DFT results

compound	space group	case	method	remark	result
C<sub>4</sub>H<sub>8</sub>N<sub>10</sub>O<sub>8</sub>	P-1	-	rVV10	doubtful	mean electron effective mass 4.46 m_e
Pd5Cu4	I4/mmm	+1% biaxial strain in the (100) plane	HSE06	-	calculated band gap 0.00 eV
Na2ScSbSe4	P2/m	-	r²SCAN	-	bulk modulus 44 GPa
Ti<sub>2</sub>Fe	I4/mmm	+1.5% biaxial strain in the (110) plane	WC	-	density of states within about 0.2 eV of the Fermi level 1.268 states/eV per atom; mean Fermi velocity 2.295 10⁵ m/s
Mo<sub>3</sub>B<sub>4</sub>	Immm	-	PBEsol	-	calculated band gap 0.00 eV
PdCu2Zn2	R-3m	-	PBEsol	-	formation energy -0.23 eV/atom
LaYNi<sub>4</sub>Si<sub>4</sub>	Cmmm	-	PBEsol	-	elastic Debye temperature 442.6 K
Rb2Ag2HfSe4	C222	-	PBEsol	-	mean electron effective mass 0.30 m_e